DFT results

With PBEsol, we obtain for monoclinic ZrSi3O8 (space group C2) a mean atomic volume of 18 Å3/atom. Calculations on trigonal barium gallium tin hydride (BaGaSnH) (space group P3m1) with LDA yield a mean atomic volume of 23 Å3/atom. With Stillinger-Weber (force field), we obtain for trigonal Zn2SeTe (space group P3m1) a mean atomic volume of 26 Å3/atom. With PET-OMat-S (machine-learned potential), we obtain for rhombohedral intermetallic Co3Pd (space group R-3m) ((0001) in-plane biaxial strain of -2%) a mean atomic volume of 12 Å3/atom. With PBEsol, we obtain for rhombohedral indium gallium arsenide (InGa6As7) (space group R3m) a mean atomic volume of 23 Å3/atom. With PBEsol, we obtain for tetragonal sodium tantalum bismuth oxide (Na2TaBiO6) (space group P4/mmm) (-1% uniaxial strain parallel to [100]) a mean atomic volume of 13 Å3/atom. Calculations on orthorhombic indium gallium phosphide (In2GaP3) (space group Imm2) (+1.5% uniaxial strain parallel to [100]) with MACE-MPA-0 (machine-learned potential) yield a mean atomic volume of 25 Å3/atom. Calculations on cubic BaSrHfTiO6 (space group F-43m) ((001) in-plane biaxial strain of -0.75%) with PBEsol yield a mean atomic volume of 13 Å3/atom. Calculations on monoclinic Zr4Ti2NbMoSi8 (space group Cm) (-2.4% uniaxial strain parallel to [010]) with PBE yield a mean atomic volume of 16 Å3/atom. With rev-vdW-DF2, we obtain for trigonal indium gallium selenide (InGaSe2) (space group P3m1) a mean atomic volume of 27 Å3/atom. Calculations on tetragonal GeWO5 (space group I4mm) with PBE yield a mean atomic volume of 16 Å3/atom. Calculations on orthorhombic Zr2O3S (space group Pmm2) ((001) in-plane biaxial strain of +1%) with PBE yield a mean atomic volume of 17 Å3/atom. Calculations on orthorhombic cobalt copper carbide (CoCuC2) (space group Amm2) with MACE-MPA-0 (machine-learned potential) yield a mean atomic volume of 8 Å3/atom. Calculations on NbWAl6 (space group P4/mmm) (at 12 GPa) with r²SCAN+SOC yield a mean atomic volume of 14 Å3/atom. With PBE, we obtain for rhombohedral cesium lithium niobium oxide (CsLiNb2O6) (space group R3) a mean atomic volume of 18 Å3/atom. With MACE-MPA-0+D3(BJ) (machine-learned potential), we obtain for orthorhombic BaTiO2S (space group Pmm2) ((010) in-plane biaxial strain of -2.4%) a mean atomic volume of 17 Å3/atom.